Calculated properties

DFT-PBEsol run on GaAlP2 (P-4m2), Ge substituting for Al, 1 in 8 (remark: doubtful: it includes the strain energy of another functional's geometry) finished: substitution energy = 1.99 eV